In4GaAs3Sb2 (R3m), at 6 GPa by DFT (PBEsol) => min. optical phonon freq. at Γ (imag. as negative) 16.95 1/cm
CaZrSi2O7 (C2) by DFT (PBEsol) => min. optical phonon freq. at Γ (imag. as negative) 82.81 1/cm, mean electronic dielectric constant ε∞ 3.411, directionally averaged long-wavelength refractive index 1.847; vs observed: refractive index = 1.736 (gittinsite, at 589 nm)